pristine am-Al2O3 surface, surface Al atom (bonded to 3 O, and to O of the adsorbate; 0.1 Å below the adsorbate-free surface's top heavy atom) beside intact adsorbed acetylacetone (enol), adsorbed at a surface density of 0.90 × 10¹⁴ per cm² | r2SCAN on r2SCAN+rVV10 geometries (remark: one small patch, and a learned potential made the glass; at best metastable, as a reacted form is lower) | Bader charge of Al (ground state) 2.48 e | Bader charge of Al (with the core hole, counting its charge) 2.98 e